| compound | symmetry | theory | energy of formation [eV/atom] |
|---|---|---|---|
| BaCaWF7 | P2_1/c | r²SCAN+U | -3.5 |
| Y3InC3 | Pmma | r2SCAN | -0.5 |
| Pu4PI5 | C2/m | r²SCAN+U | -1.4 |
| Cs2ThI8 | C2/m | r²SCAN+rVV10 | -1.3 |